Calculated properties

* MnVBr4 [P2/m]: r²SCAN+U+rVV10 E_form -1.2 eV/atom
* Cu2MgSiSe3.583S0.417 [Pmn21], disordered solid solution: r²SCAN E_form -0.7 eV/atom